Simulation summary

Within TASK, Ge_Si point defect close to the interface of amorphous SiO2 on amorphous InGaZnO4 (a-SiO2 side, 2.4 Å from interface 2, site with 4 O nearest neighbors) (remark: one site in one model; shallow levels aren't counted) is found to have a stable charge across the gap of amorphous InGaZnO4 of 0.00 e.
C_O point defect close to the interface of amorphous HfO2 on amorphous InGaZnO4 (3.1 Å deep in a-InGaZnO4, measured from interface 1) was studied in HSE (remark: one site in one model; shallow levels aren't counted; includes a wider rearrangement of the stack), where its stable charge across the gap of amorphous InGaZnO4 equals 6 e.